formula; space group; system; theory; remark; result
HfO₂:Ce (Pca2₁, Ce on 6.25% of cation sites); -; film constrained in plane to the (001) net of the polar phase, biaxially strained by +2%, own lowest-energy orientation, alloy modeled by one Hf₃₀Ce₂O₆₄ SQS; r²SCAN; not checked against measurements; energy relative to the polar Pca21 film -13.2 meV per formula unit
Ru(0001) (clean surface); -; "C atom (in C4O4W; bonded to O and W, and to 2 Ru of the surface; one of 2 alike) of the adsorbed product of the step W(CO)5* → W(CO)4* + CO* (earlier: W(CO)6 dissociates at its bond to CO), areal coverage of 0.99 per square nanometer"; r2SCAN on r2SCAN+rVV10 geometries; the product may have lower forms; "Bader charge of C (ground state) 0.42 e; Bader charge of C (with the core hole, counting its charge) -0.26 e; adsorbate's gain of Bader electrons with the core hole (which overstates the charge transfer) 1.08; range of the initial-state C 1s shifts over the like atoms (highest less lowest) 0.06 eV"
the gas-phase dissociation WO2H(OiPr)⁺ → W(O)H(OiPr) + O⁺; -; -; ωB97M-V//ωB97X-D3(BJ); not checked against measurements; dissociation energy at 0 K 10.60 eV
an isolated pair of neutral He and Rh atoms; -; lowest electronic state found, positive if the Rh end is positive; scalar-relativistic r2SCAN; -; "dipole moment (0.3 Å apart) 0.97 D; dipole moment (0.35 Å apart) 1.09 D; dipole moment (0.4 Å apart) 1.19 D; dipole moment (0.45 Å apart) 1.27 D; dipole moment (0.5 Å apart) 1.33 D; dipole moment (0.6 Å apart) 1.40 D"
wurtzite GaN with Yb on 33.3% of the cation sites; -; stress-free, one quasi-random Ga32Yb16N48 cell, single domain; r²SCAN; not checked against measurements; "elastic constant C11 252 GPa; elastic constant C12 129 GPa; elastic constant C13 118 GPa; elastic constant C33 219 GPa; elastic constant C44 69 GPa"
gaseous Si(NH2)(NMe2)3; -; name: aminotris(dimethylamino)silane; binary-encounter-Bethe (BEB) theory on Hartree-Fock orbitals with an ωB97M-V threshold; not checked against measurements; "total electron-impact ionization cross section at 50 eV 26.5 Å²; total electron-impact ionization cross section at 70 eV 28.4 Å²; total electron-impact ionization cross section at 100 eV 27.8 Å²; total electron-impact ionization cross section at 200 eV 22.2 Å²; total electron-impact ionization cross section at 500 eV 13.1 Å²; total electron-impact ionization cross section at 1000 eV 7.92 Å²"
monoclinic HfO2; P21/c; vacancy of O next to a vacancy of O, charge +1, spin 1/2, on the O site with 4 Hf at a mean 2.20 Å and the O site with 3 Hf at a mean 2.08 Å, about C1 symmetry, nucleus: Hf with 5 O at 2.02 to 2.16 Å, 4.06 Å from the atom with the most spin; r2SCAN on HSE06 geometries; -; net spin on the atom (in its Voronoi cell) 0.135 electrons
InGaZnO4; P2/m; Fe on Ga's site, Ga and Zn ordered in rows, charge +1, spin 2, about Cs symmetry, nucleus: O with 1 Fe at 1.89 Å, 1 Ga at 1.92 Å and 1 Zn at 2.02 Å, 1.89 Å from the atom with the most spin, mean of 2 alike; r2SCAN on HSE06 geometries; in a test radical the isotropic part was over 25% off the all-electron value; "isotropic ¹⁷O hyperfine coupling a -15.9 MHz; axial ¹⁷O hyperfine coupling b (A∥ = a + 2b) -1.78 MHz"
oxygen interstitial near the heterointerface of an amorphous HfO₂ film on amorphous InGaZnO₄; -; 1.8 Å into the amorphous HfO2 from interface 1, bonded to 3 Hf at charge +2, bonded to 1 Ga + 2 Hf + 1 In at charge -2; HSE; "one site in one model; the defect moves or rebonds away from this site"; "net spin moment (charge state +1) 1 μB; length of the O atom's shortest bond, to Hf (charge state +1) 2.034 Å; intrinsic atomic orbital (IAO) charge of the O atom (charge state +1) -0.78 e; largest Hirshfeld spin of one atom, on O (charge state +1) 0.82 μB"
tricarbonyl(1,3-cyclohexadiene)ruthenium adsorbed on hydroxylated monoclinic ZrO2(-111), with 4.5 bridging OH per nm²; -; intact molecule, surface coverage 0.75 nm^-2; RPBE-D3//r2SCAN+rVV10; not checked against measurements; adsorption energy (negative if bound) -0.64 eV
amorphous In-Ga-Zn-O (In:Ga:Zn = 3:1:2); -; "O vacancy (charge +1; the missing O was bonded to 3 In; nearest metals In at 2.0 Å, In at 2.0 Å, In at 2.2 Å, Ga at 3.5 Å and Zn at 3.7 Å)"; LAK on r2SCAN geometries; "not checked against measurements; a learned potential made the glass; this form is never the stable one in HSE06"; "standard deviation of the whole ESR pattern from In, Ga and H hyperfine splittings 194.4 mT; standard deviation of the whole ESR pattern from In, Ga and H hyperfine splittings (without the nucleus that adds most) 82.0 mT; participation ratio of the spin (as a share of a cell of about 170 atoms) 0.077"
uncovered Rh(111) surface; -; "reaction Ru(dmbd)(CO)3 → Ru(dmbd)(CO)2* + CO* (dissociative adsorption; dmbd = 2,3-dimethylbutadiene), 0.99 nm² slab cell"; r2SCAN+rVV10; "this method missed its lab check on barriers; no saddle was found; r2SCAN+rVV10's magnetism here may be an artefact; the barrier from the intact adsorbed state is unknown"; activation barrier (from the start of the path) 0.00 eV